Computed values

HSE gives In4AlN2Sb3 [R3m] a density of states within about 0.2 eV of the Fermi energy of 0.142 states/eV per atom.
optB88-vdW predicts that the Ir-Pt compound IrPt2 [P-3m1] has a density of states within about 0.2 eV of the Fermi energy of 1.648 states/eV per atom, an average vF of 3.755 10⁵ m/s, a direction-averaged Drude plasma frequency of 7.546 eV, an unscreened plasma energy in the basal plane of 7.691 eV, an intraband plasma frequency ωp (E ∥ c) of 7.247 eV and an orientationally averaged ρλ figure of merit of 4.441 10⁻¹⁶ Ω m².
PBEsol+SOC gives the Sr-Au-Zn compound SrAu3Zn2 [P6/mmm] a density of states within about 0.2 eV of the Fermi energy of 0.425 states/eV per atom.
optB88-vdW gives the Ba-Mg-Cu compound Ba2MgCu [R3m] (lattice parameters set to Ba2MgPd values) a density of states within about 0.2 eV of the Fermi energy of 0.916 states/eV per atom and an average vF of 3.420 10⁵ m/s.
LDA predicts that Hf4PtCo [P4/mmm] has a density of states within about 0.2 eV of the Fermi energy of 0.795 states/eV per atom and a largest atomic spin magnetic moment of 0.000 Bohr magnetons.
optB86b-vdW predicts that ordered Ba0.5Sr0.5F [R-3m] ((0001) plane strained biaxially by +3%) has a density of states within about 0.2 eV of the Fermi energy of 0.261 states/eV per atom, an average vF of 2.649 10⁵ m/s, an energy relative to the unstrained structure of 9.549 meV/atom and an average in-plane stress (tensile positive) of 1.869 GPa.
r²SCAN gives Ag2IrNiCu2Al2 [P-4m2] a density of states within about 0.2 eV of the Fermi energy of 0.338 states/eV per atom.
LDA predicts that Ga3AlBSb5 [R3m] has a density of states within about 0.2 eV of the Fermi energy of 0.035 states/eV per atom.